tetragonal LaBiO2Te(100) (I4mm), 4.0-Å-thick slab by BEEF-vdW (remark: doubtful: it includes the strain energy of another functional's geometry) → surface energy 0.60 J/m2
tetragonal CaAlSi(110) (I41md), 13.4-Å-thick slab by MACE-MPA-0 (machine-learned potential) → surface energy 0.79 J/m2